DFT results

thallium periodate in I4_1/a, (100) slab, d_slab = 8.8 Å by hybrid DFT (HSE06) → electron affinity 4.33 eV
Fe5Pt in R-3m, (11-20) slab, d_slab = 7.7 Å by DFT (r2SCAN) (remark: not the ground state) → theoretical band gap 0.00 eV
CGe3Sn2 in P3m1, B_C, substitution level 1/4 by DFT (r2SCAN) → lattice constant a 3.950 Å, lattice constant c 9.989 Å, mean distance from the doped site to its nearest neighbour 2.060 Å, change in volume per atom 0.095 %
Co3Si in P63/mmc, Mg substituting for Co, 1 in 18 by DFT-LDA (remark: doubtful: it includes the strain energy of another functional's geometry) → substitution energy 1.09 eV
MgNiSi in Pnma, (010) slab, d_slab = 7.9 Å by MACE-MPA-0 (machine-learned potential) → surface energy 1.28 J/m2
Co3Cu5 in R-3m by DFT (PBEsol) → density of states within about 0.4 eV of the Fermi level 0.831 states/eV per atom, spin polarisation near the Fermi level -58.01 %, largest spin moment on one atom 1.639 μB
Ag7Au4 in P-6m2 by HSE12s → density of states within about 0.4 eV of the Fermi level 0.235 states/eV per atom
As2BiSc4 in P2_1/m, V_Sc^{×} (3-fold site), 28-site supercell by DFT (r2SCAN) → density of states within about 0.4 eV of the Fermi level 0.531 states/eV per atom
CuPd6Pt in Fm-3m, V_Pd^{×}, 32-site supercell by DFT (r2SCAN) → density of states within about 0.4 eV of the Fermi level 1.300 states/eV per atom
AlNiRu2Ti2 in P3m1, Ni_Al^{×}, 36-site supercell by r2SCAN+rVV10 → density of states within about 0.4 eV of the Fermi level 0.624 states/eV per atom
CrPt5 in P4/mmm, (110) slab, d_slab = 7.7 Å by DFT (PBEsol) (remark: doubtful) → density of states within about 0.2 eV of the Fermi level 1.254 states/eV per atom
Ru2Si2Yb, (100)-cut slab, thickness ≈ 8 Å, Fe substituted for the outermost Ru by hybrid DFT (HSE06) → net magnetic moment 0.53 μB/atom
CrF6LiSr in P312, Sr_i^{×}, 27-atom supercell, referenced to the pure elements by rev-vdW-DF2 (remark: doubtful: it includes the strain energy of another functional's geometry) → formation energy -0.53 eV
InPd2 in C2/m, (110) slab, d_slab = 14.7 Å by BLYP → density of states within about 0.2 eV of the Fermi level 0.345 states/eV per atom
CuO7Si2Sr2 in P-42_1m, N_O (site 1 of 3), x_N = 3.57% by TPSSh → theoretical gap between filled and empty levels 1.449 eV, net spin moment of the cell 5 μB, largest spin moment on one atom 0.723 μB
MgVO3 in Cmcm, (110) surface, 14.0 Å film by DFT-LDA → largest spin moment on one atom 0.958 μB
iron in R-3m, (0001) slab, d_slab = 19.3 Å by DFT (PBEsol) → mean distance to the nearest neighbour 2.355 Å, distance between the film's outermost nuclei 17.26 Å, shortest distance between two atoms 2.327 Å
MgZr3 in Pmmn, (001) slab, d_slab = 11.0 Å by r2SCAN+SOC → surface energy 1.42 J/m2
BaCoSi2 in Pmmn, Sr_Ba, substitution level 1/8 by DFT (r2SCAN) → lattice constant a 3.881 Å, lattice constant b 6.435 Å, lattice constant c 6.414 Å, mean distance from the doped site to its 20 nearest neighbours 3.647 Å, change in volume per atom -0.936 %
HNa2PZn in P2_1/m by DFT-LDA → mean electron effective mass 0.54 m_e
CaP2Zr in R3m by optB86b-vdW → density of states within about 0.2 eV of the Fermi level 0.201 states/eV per atom, mean Fermi velocity 4.737 10⁵ m/s
Mo5W2 in I4/mmm, W_Mo^{×} (next to 8 Mo), 35-site supercell by hybrid DFT (HSE06) → density of states within about 0.4 eV of the Fermi level 0.426 states/eV per atom
PdRh4 in Immm, (001) slab, d_slab = 13.5 Å by PET-OMat-S (machine-learned potential) → surface energy 2.29 J/m2
ZrPt6Zn5 in C2/m, neutral Zn vacancy (site 1 of 3), 36-atom cell by DFT (r2SCAN) → mean outward shift of the defect site's first shell of neighbours -0.040 Å, largest shift of a host atom 0.112 Å